We ran RPBE on rescaled r2SCAN geometries on a free-standing (111) slab, 0.76 nm thick, of cubic cobalt monosilicide (CoSi) (P213) (asymmetric 12-layer slab, Co-terminated top cut 0.71 Å above the underlying Si layer, ordered H adlayer of 3 atoms nm⁻² on top) (remark: this method missed its lab check on elements' work functions) and found that its work function Φ averaged over both faces is 4.66 eV.

When an unsupported Ø 0.78 nm nanowire with [110] axial orientation, made of cubic AlSc (Pm-3m) (12 atoms per unit cell, composition Al6Sc6) is calculated with RPBE on rescaled r2SCAN geometries (remark: this method missed its lab check on elements' work functions), the electron work function is 3.24 eV.

When the CH3 adlayer on the Al-terminated NiAl(100) surface (1.0 nm² surface supercell) is calculated with rev-vdW-DF2, the φ (coverage 8.0 nm⁻²) is 4.58 eV, the average QTAIM (Bader) charge per adsorbate at 8.0 nm⁻² is -0.71 e, the φ (coverage 9.0 nm⁻²) is 4.66 eV, the average QTAIM (Bader) charge per adsorbate at 9.0 nm⁻² is -0.70 e, the φ (coverage 10.0 nm⁻²) is 4.55 eV and the average QTAIM (Bader) charge per adsorbate at 10.0 nm⁻² is -0.71 e.

When a free-standing (111) slab, 1.19 nm thick, of cubic gold (Au) (Fm-3m) (slab of 5 atomic layers, ordered F adlayer (6.8 atoms/nm²) on the top surface) is calculated with RPBE on rescaled r2SCAN geometries (remark: this method missed its lab check on elements' work functions), the work function Φ averaged over both faces is 6.04 eV.

When Rh(100) slab with a NO adsorbate layer (1.16 nm² surface supercell) is calculated with rev-vdW-DF2, the φ (coverage 0.9 nm⁻²) is 5.49 eV, the average QTAIM (Bader) charge per adsorbate at 0.9 nm⁻² is -0.37 e, the φ (coverage 3.4 nm⁻²) is 5.78 eV, the average QTAIM (Bader) charge per adsorbate at 3.4 nm⁻² is -0.36 e, the φ (coverage 5.2 nm⁻²) is 5.84 eV and the average QTAIM (Bader) charge per adsorbate at 5.2 nm⁻² is -0.34 e.

When bare Ir(100) following nitrogen adsorption, 6.8 × 10¹⁴ cm⁻² N added (surface unit cell of 1.18 nm²) is calculated with rev-vdW-DF2//r2SCAN+rVV10 (remark: r2SCAN+rVV10 missed its lab check on level shifts), the E_vac − EF is 5.78 eV and the Φ(modified) − Φ(unmodified) is -0.02 eV.

We ran RPBE//r2SCAN+rVV10 on bare Ag(111) following hydrogen adsorption, 4.6 × 10¹⁴ cm⁻² H added (surface unit cell of 0.86 nm²) (remark: r2SCAN+rVV10 missed its lab check on level shifts) and found that its E_vac − EF is 4.42 eV and its Φ(modified) − Φ(unmodified) is 0.16 eV.

We ran rev-vdW-DF2 on an adlayer of vtms on Al/Cu-terminated η2-CuAl(001) (axes b < c < a) (1.48 nm² cell, vtms: vinyltrimethylsilane, SiC5H12) and found that its φ (coverage 2.7 nm⁻²) is 4.44 eV and its average QTAIM (Bader) charge per adsorbate at 2.7 nm⁻² is -1.31 e.

We ran RPBE//r2SCAN+rVV10 on bare Ru(10-10) following sulfur adsorption, 1.1 × 10¹⁴ cm⁻² S added (surface unit cell of 0.92 nm²) (remark: r2SCAN+rVV10 missed its lab check on level shifts; r2SCAN+rVV10's magnetism here may be an artefact) and found that its E_vac − EF is 4.59 eV and its Φ(modified) − Φ(unmodified) is 0.02 eV.

When an adlayer of Me-amd on Al/Cu-terminated θ-CuAl2(101) (1.41 nm² cell, Me-amd: N,N'-dimethylacetamidinate) is calculated with rev-vdW-DF2 (remark: the surface itself rearranges), the φ (coverage 2.1 nm⁻²) is 2.49 eV, the average QTAIM (Bader) charge per adsorbate at 2.1 nm⁻² is -0.98 e and the φ (coverage 2.8 nm⁻²) is 2.14 eV.

When a free-standing 1.12 nm thick (110) film of W (Im-3m) (5 atomic layers, with 7 N atoms/nm² adsorbed in an ordered layer on the top face) is calculated with r2SCAN (remark: this method missed its lab check on elements' work functions), the work function Φ averaged over both faces is 5.25 eV.

When bare Nb(110) following iodine adsorption, 1.1 × 10¹⁴ cm⁻² I added (surface unit cell of 0.92 nm²) is calculated with RPBE//r2SCAN+rVV10 (remark: r2SCAN+rVV10 missed its lab check on level shifts), the E_vac − EF is 4.15 eV and the Φ(modified) − Φ(unmodified) is -0.24 eV.

When a free-standing (101) slab, 0.75 nm thick, of tetragonal ditungsten nitride (W2N) (I41/amd) (12 layers of atoms, both sides ending in W and cut 0.94 Å out from the next N/W plane) is calculated with PBEsol on rescaled r2SCAN geometries (remark: this method missed its lab check on elements' work functions), the electron work function is 4.39 eV.

We ran r2SCAN on a free-standing (0001) slab, 3.94 nm thick, of hexagonal titanium (Ti) (P63/mmc) (17-layer slab) (remark: this method missed its lab check on elements' work functions; magnetic here, unlike the bulk, perhaps spuriously) and found that its electron work function is 3.89 eV.

When a free-standing (0001) slab, 3.96 nm thick, of hexagonal cobalt (Co) (P63/mmc) (20-layer slab) is calculated with RPBE on rescaled PBEsol geometries (remark: this method missed its lab check on elements' work functions), the electron work function is 4.74 eV.